{"compound": "ZrInGa2", "space_group": "I-4m2", "system": "using the ZrInAl2 cell parameters", "method": "PBEsol", "electron-phonon resistivity at 300 K [micro-ohm cm]": 13.4}